CuPt-ordered InSb<sub>0.5</sub>As<sub>0.5</sub> (R3m) by r2SCAN+rVV10 → energy of formation -0.25 eV/atom